Simulation summary

* cubic Ru3NbN4 (Pm-3m): DFT-PBEsol lowest optical phonon at the zone centre (negative if imaginary) -392.9 cm⁻¹
* monoclinic MgAuGaSe3 (Cm), in the unit cell of MgAgGaSe3: HISS calculated band gap 1.06 eV
* NbCoCuAl (F-43m): DFT-r2SCAN (remark: without LO-TO splitting) top optical phonon 307 cm⁻¹
* LaBiO2I2 (P4mm): SevenNet-l3i5+D3(BJ) (machine-learned potential) elastic constant C44 9.84 GPa, Poisson's ratio (Hill average) 0.249